We ran PET-MAD-S 1.6 (machine-learned potential) on GeSSe [Cc] and found that its energy relative to the I212121 ordering is -0.512 meV per atom.